{"formula": "YNbO₄", "sg": "P2/c", "xc": "MACE-MPA-0+D3(BJ) (machine-learned potential)", "shear modulus (Hill average) [GPa]": 62.79, "Young's modulus (Hill average) [GPa]": 165.4, "Poisson's ratio (Hill average)": 0.318, "longitudinal speed of sound in a polycrystal [km/s]": 6.561, "transverse speed of sound in a polycrystal [km/s]": 3.392, "elastic Debye temperature [K]": 487.6}
{"formula": "Hg4Cd4Se4TeS3", "sg": "Imm2", "xc": "Stillinger-Weber (force field)", "shear modulus (Hill average) [GPa]": 25.68, "Young's modulus (Hill average) [GPa]": 66.70, "highest zone-centre vibration of the computed cell [cm⁻¹]": 345.7, "energy of mixing from HgCdSeTe and HgCdSeS in the Pmm2 structure [meV/atom]": 10.12}
{"formula": "Hf3Zr2SnO2", "sg": "C2", "xc": "MACE-MPA-0 (machine-learned potential)", "shear modulus (Hill average) [GPa]": 55.28, "Young's modulus (Hill average) [GPa]": 146.7, "highest zone-centre vibration of the computed cell [cm⁻¹]": 394.9, "Poisson's ratio (Hill average)": 0.327, "longitudinal speed of sound in a polycrystal [km/s]": 4.610, "transverse speed of sound in a polycrystal [km/s]": 2.340}
{"formula": "Pt4SiGe3", "sg": "Pm", "xc": "PET-OMat-S (machine-learned potential)", "shear modulus (Hill average) [GPa]": 44.71, "Young's modulus (Hill average) [GPa]": 121.9, "highest zone-centre vibration of the computed cell [cm⁻¹]": 359.2, "energy of mixing from PtSi and PtGe in the Pnma structure [meV/atom]": 3.405, "Poisson's ratio (Hill average)": 0.364, "longitudinal speed of sound in a polycrystal [km/s]": 4.015}
{"formula": "Hf₂ZrTi₄N₇", "sg": "I4mm", "xc": "PET-OMat-S (machine-learned potential)", "shear modulus (Hill average) [GPa]": 142.1, "Young's modulus (Hill average) [GPa]": 357.6, "elastic constant C11 [GPa]": 453.6, "elastic constant C12 [GPa]": 194.9, "elastic constant C13 [GPa]": 116.6, "elastic constant C33 [GPa]": 461.9}
{"formula": "WMo2Si6", "sg": "C222", "xc": "PET-OMAD-S (machine-learned potential)", "shear modulus (Hill average) [GPa]": 134.3, "Young's modulus (Hill average) [GPa]": 331.0, "Poisson's ratio (Hill average)": 0.233, "longitudinal speed of sound in a polycrystal [km/s]": 7.129, "transverse speed of sound in a polycrystal [km/s]": 4.209, "elastic Debye temperature [K]": 586.8}
{"formula": "Zn₄SeS₂Te", "sg": "Amm2", "xc": "PET-MAD-S 1.6 (machine-learned potential)", "shear modulus (Hill average) [GPa]": 29.78, "Young's modulus (Hill average) [GPa]": 77.09, "highest zone-centre vibration of the computed cell [cm⁻¹]": 288.3, "energy of mixing from Zn4Se3Te and Zn4S3Te in the Amm2 structure [meV/atom]": 0.851, "Poisson's ratio (Hill average)": 0.294, "longitudinal speed of sound in a polycrystal [km/s]": 4.563}
{"formula": "MgCdGe₂As₄", "sg": "I4̄", "xc": "PBE", "shear modulus (Hill average) [GPa]": 25.75, "Young's modulus (Hill average) [GPa]": 66.26, "highest zone-centre vibration of the computed cell [cm⁻¹]": 278.3, "energy of mixing from CdGeAs2 and MgGeAs2 in the I-42d structure [meV/atom]": -0.356, "Poisson's ratio (Hill average)": 0.287, "longitudinal speed of sound in a polycrystal [km/s]": 4.299}